Computed values

I₃F (Cmc2₁, No. 36) was studied in PBEsol+D3 (remark: without LO-TO splitting), where its highest Γ-point phonon frequency equals 362 cm-1.

Within DFT (PBEsol), GaAg₂BTe₃Se (P1, No. 1) is found to have a theoretical density of 6.240 g/cm^3, a ⟨dNN⟩ of 2.340 angstrom, a lattice parameter along the a axis of 5.982 angstrom, a lattice parameter b of 6.094 angstrom, a unit-cell parameter c of 6.932 angstrom and a mean nearest-neighbour (NN) separation for selenium of 2.064 angstrom.

Co2LiSn (Fm-3m) was studied in PET-OMat-S (machine-learned potential), where its formation enthalpy equals -0.02 eV/atom.

Within HSEsol, Pt₂Hf₂Ca (I4/mmm, No. 139) is found to have a calculated electronic band gap of 0.00 eV.

Within WC, Au₂NaCl₃ (I4/mmm, No. 139) is found to have a calculated electronic band gap of 0.55 eV.

Within WC, IrTiAs (P6̄2m, No. 189) is found to have a mean density of states in a window of roughly ±0.2 eV centred on EF of 0.820 states/eV per atom.

PtCoW₂ (Pmm2, No. 25) was studied in AM05, where its mean atomic volume equals 14.0 Å³/atom.

hexagonal-diamond germanium (P6₃/mmc, No. 194) (+4.5% shear strain between [0001] and [11-20]) was studied in DFT (r2SCAN), where its ⟨dNN⟩ equals 2.440 angstrom, its shortest Ge–neighbor distance in the first coordination shell equals 2.440 angstrom and its maximum first-shell bond length around germanium equals 2.470 angstrom.

hexagonal close-packed nickel (+3% shear strain between [1-100] and [11-20]) was studied in PBEsol+DMFT, where its maximum PM-phase persistent d-shell moment equals 0.338 μB, its largest instantaneous d-shell magnetic moment equals 1.041 μB and its quasiparticle mass enhancement factor m*/mb equals 2.317.

Within DFT (r2SCAN), In₅Sb₃S₃ (Pmm2, No. 25) (on the lattice of In5Sb3Se3) is found to have a ⟨dNN⟩ of 2.592 angstrom and a mean first-shell distance at the S site of 2.542 angstrom.

Within hybrid DFT (HSE06), MnRb₂I₅Br (I4mm, No. 107) is found to have a magnetization M of 0.33 μB/atom.

Within hybrid DFT (HSE06), trigonal BaSi2 (P-3m1) (-0.75% biaxial strain in the (10-10) plane) is found to have a minimum optical phonon frequency ω_min at the Γ point (imaginary modes negative) of 142.8 cm-1.